Calculated properties

r²SCAN+rVV10 predicts that amorphous Sb42Ge23Te35 (remark: a learned potential made the glass) has a density of 5.827 g/cc, an E-modulus of 28.9 GPa, an average coordination number of 3.00, a mean bond length of 2.789 angstrom and a formation energy E_f of 0.0811 eV atom⁻¹.
a learned potential gives Ge31Sb25Te9.2Se34.8 glass (at.%) a density of 5.150 g/cc, an atomic number density ρ0 of 33.64 atoms/nm³ and an average coordination number of 3.04.
r²SCAN+rVV10 gives SiO2–Al2O3–TiO2 glass (71.1 mol% SiO2, 11.1 mol% Al2O3, 17.8 mol% TiO2) (remark: a learned potential made the glass) a density of 2.551 g/cc, an E-modulus of 79.6 GPa, an average cation coordination number of 4.14, a mean bond length of 1.686 angstrom and a formation energy E_f of -3.04 eV atom⁻¹.
r²SCAN+rVV10 gives amorphous Si9Se91 (remark: a learned potential made the glass) a density of 4.001 g/cc, an E-modulus of 12.2 GPa, an average coordination number of 2.17, a mean bond length of 2.339 angstrom and a formation energy E_f of -0.0374 eV atom⁻¹.
r2SCAN gives non-crystalline Fe68Co22B10 (at.%) (remark: a learned potential made the glass) a density of 7.733 g/cc, an average coordination number of 12.5, a mean bond length of 2.520 angstrom and a formation energy E_f of 0.0599 eV atom⁻¹.
r2SCAN gives non-crystalline Fe62Ti12B26 (at.%) (remark: a learned potential made the glass) a density of 6.758 g/cc, an average coordination number of 12.1, a mean bond length of 2.468 angstrom and a formation energy E_f of -0.0825 eV atom⁻¹.
r²SCAN+rVV10 gives amorphous In20Se80 (remark: a learned potential made the glass) a density of 4.876 g/cc, an E-modulus of 20.3 GPa, a mean bond length of 2.579 angstrom and a formation energy E_f of -0.220 eV atom⁻¹.
a learned potential predicts that Ga8Ge24Sb10Se58 glass (at.%) has a density of 4.707 g/cc, an atomic number density ρ0 of 35.00 atoms/nm³ and an average coordination number of 2.888.